DFT results

| compound | case | method | remark | quadrupole coupling C_Q of ¹⁷O [MHz] | field-gradient asymmetry η |
|---|---|---|---|---|---|
| a-InGaZnO (In:Ga:Zn = 2:1:1) | O atom (bonded to 2 In and 2 Zn; 3.07 Å from the defect) at an O vacancy holding one H (charge +1; as H on metal; the missing O was bonded to 3 In and 1 Zn; nearest metals In at 2.0 Å, Zn at 2.0 Å, In at 2.3 Å, In at 2.4 Å and Ga at 3.2 Å) | DFT-r2SCAN | such values missed their lab check; a learned potential made the glass | 2.46 | 0.79 |